Simulation summary

orthorhombic PtS2 [Pnma] by r2SCAN+SOC => valence spin splitting 0.00 meV, valence spin splitting coefficient α 0.00 eV Å, conduction spin splitting 0.00 meV, conduction spin splitting coefficient α 0.00 eV Å
C6H14N2O2Si [P-1] by r2SCAN+SOC => valence spin splitting 0.00 meV, valence spin splitting coefficient α 0.00 eV Å, conduction spin splitting 0.00 meV, conduction spin splitting coefficient α 0.00 eV Å
rhombohedral ZnIn2S4 [R3m] by r2SCAN+SOC => valence spin splitting 0.00 meV, conduction spin splitting 0.00 meV
CdAlBO4 [I-4] by r2SCAN+SOC => valence spin splitting 0.00 meV, conduction spin splitting 0.00 meV
monoclinic Be3Rb4O5 [C2/c] by r2SCAN+SOC => valence spin splitting 0.00 meV, valence spin splitting coefficient α 0.00 eV Å, conduction spin splitting 0.00 meV, conduction spin splitting coefficient α 0.00 eV Å
triclinic Sn2CaF6 [P-1] by r2SCAN+SOC => valence spin splitting 0.00 meV, valence spin splitting coefficient α 0.00 eV Å, conduction spin splitting 0.00 meV, conduction spin splitting coefficient α 0.00 eV Å
orthorhombic NaKRb2O2 [Ibam] by r2SCAN+SOC => valence spin splitting 0.00 meV, valence spin splitting coefficient α 0.00 eV Å, conduction spin splitting 0.00 meV, conduction spin splitting coefficient α 0.00 eV Å
Na3H2At [I4/mmm] by r2SCAN+SOC => valence spin splitting 0.00 meV, valence spin splitting coefficient α 0.00 eV Å, conduction spin splitting 0.00 meV, conduction spin splitting coefficient α 0.00 eV Å
orthorhombic AuKCO3 [Ibca] by r2SCAN+SOC => valence spin splitting 0.00 meV, valence spin splitting coefficient α 0.00 eV Å, conduction spin splitting 0.00 meV, conduction spin splitting coefficient α 0.00 eV Å
alpha-Li3Sc2P3O12 by r2SCAN+SOC => valence spin splitting 0.00 meV, valence spin splitting coefficient α 0.00 eV Å, conduction spin splitting 0.00 meV, conduction spin splitting coefficient α 0.00 eV Å
tetragonal Ga2Ba2KF11 [I4/mmm] by r2SCAN+SOC => valence spin splitting 0.00 meV, valence spin splitting coefficient α 0.00 eV Å, conduction spin splitting 0.00 meV, conduction spin splitting coefficient α 0.00 eV Å
triclinic C13H14N6O2 [P-1] by r2SCAN+SOC => valence spin splitting 0.00 meV, valence spin splitting coefficient α 0.00 eV Å, conduction spin splitting 0.00 meV, conduction spin splitting coefficient α 0.00 eV Å